Benchmark for zircon-type PuSiO4

Density. Calculations give 7.39 g/cm³ with r²SCAN. In the lab it is 7.366 g/cm³ (α, tetragonal).